{"formula": "PtGaSi", "sg": "R-3m", "case": "(01-12) surface", "xc": "r2SCAN", "workfunction [eV]": 4.80}
{"formula": "Sr3(BO3)2", "sg": "R-3c", "xc": "r²SCAN+rVV10", "modulus of rigidity [GPa]": 32, "E [GPa]": 86}
{"formula": "Mg2Cd2TeSe3", "sg": "C2", "xc": "r²SCAN+rVV10", "modulus of rigidity [GPa]": 15, "E [GPa]": 41}
{"formula": "Cu2CdSnS4", "sg": "I-4", "xc": "HSE06", "calculated E_gap [eV]": 1.07, "measured": "Cu2CdSnS4 (tetragonal, I-42m): band gap = 1.4 eV"}
{"formula": "PrPt", "sg": "Pnma", "case": "(102) surface", "xc": "r2SCAN", "surface energy [J m-2]": 1.08}
{"formula": "InGa3Sb3As (10-10) surface", "sg": "P6_3mc", "xc": "r2SCAN", "ionization energy [eV]": 4.69}
{"formula": "GeAs2O7", "sg": "P-1", "xc": "G0W0 with spin-orbit coupling", "calculated E_gap [eV]": 5.95}
{"formula": "Gd8Hf8O27", "sg": "P-4m2", "xc": "r2SCAN", "modulus of rigidity [GPa]": 96, "E [GPa]": 243}
{"formula": "Ba2BeSiO2N2", "sg": "Cmc2_1", "xc": "HSE06", "calculated E_gap [eV]": 3.84}
{"formula": "HfZn2Al (212) surface", "sg": "P4/mmm", "xc": "r2SCAN", "surface energy [J m-2]": 2.01}
{"formula": "SrPtTe", "sg": "P2_13", "xc": "r2SCAN", "crystal density [g/cm3]": 8.09, "E_hull (compound itself excluded from the hull) [meV/atom]": 285, "crystal binding energy relative to isolated atoms [eV/atom]": 4.34}
{"formula": "CaSn2Ru(SO4)6", "sg": "R3", "xc": "HSEsol", "magnetic moment [μB per atom]": 0.00}
{"formula": "K4Mn15Se21", "sg": "C2/m", "xc": "r2SCAN", "E_form [eV/atom]": -0.93}
{"formula": "half-Heusler ZrNiSn", "xc": "r²SCAN+rVV10", "modulus of rigidity [GPa]": 83, "E [GPa]": 207, "measured": "shear modulus = 75.1 GPa (half-Heusler, isotropic polycrystal, printed as c44, RUS), Young's modulus = 187.7 GPa (half-Heusler, polycrystal, hot-pressed, RUS)"}
{"formula": "Sc2Pt8Si3Bi2", "sg": "Cmce", "xc": "r2SCAN", "calculated E_gap [eV]": 0.00}
{"formula": "Zn2MoO4", "sg": "P4122", "xc": "r2SCAN", "crystal density [g/cm3]": 6.37, "E_hull (compound itself excluded from the hull) [meV/atom]": 104, "crystal binding energy relative to isolated atoms [eV/atom]": 4.60}
{"formula": "LiLa2CoO6", "sg": "R-3", "xc": "r2SCAN", "atomic volume [A^3/atom]": 11.1}
{"formula": "Na2PtAu3", "sg": "R-3m", "case": "(10-11) surface", "xc": "RPBE", "remark": "on (10−11), next to Au, Na and Pt", "final-state energy EFS for O2 dissociation (adjacent fragments, RPBE) [eV]": -0.23}
{"formula": "ThSiS4", "sg": "I4_1/acd", "xc": "r2SCAN", "E_form [eV/atom]": -1.53}
{"formula": "W12C12H", "sg": "P-6m2", "xc": "r2SCAN", "magnetic moment [μB per atom]": 0.00}
{"formula": "BiSbS4", "sg": "Cmc2_1", "xc": "vdW-DF-cx", "E_form [eV/atom]": -0.30}
{"formula": "V3Ni13Cu2", "sg": "Cmmm", "xc": "r2SCAN", "remark": "the magnetic order is undecided", "magnetic moment [μB per atom]": 0.10}
{"formula": "Sr2Pb2TeSe3 (105) surface", "sg": "I4/mmm", "xc": "r²SCAN+rVV10", "surface energy [J m-2]": 0.54}
{"formula": "Mg18GeSe6S13", "sg": "R-3", "xc": "r²SCAN+rVV10", "crystal density [g/cm3]": 3.31, "E_hull (compound itself excluded from the hull) [meV/atom]": 26, "crystal binding energy relative to isolated atoms [eV/atom]": 3.98}